At the r2SCAN+U level, CoCrO<sub>4</sub> (Cmcm) shows a density ρ of 4.07 g/cc and an energy relative to competing phases of -36 meV atom⁻¹. In experiments on CoCrO4 (phase not stated), the density is 4 g/cm³ (298 K). According to DFT (r2SCAN), Ni<sub>3</sub>Ta (P6<sub>3</sub>/mmc) has an E<sub>f</sub> of -0.32 eV per atom.